Calculated properties

| Crystal | Space group | Theory | Remark | Energy of mixing from Sn6SiO8 and Sn6SiS8 in the F-43m structure [meV/atom] |
|---|---|---|---|---|
| Sn6SiS6O2 | Imm2 | DFT (LDA) | doubtful: it includes the strain energy of another functional's geometry | -20.48 |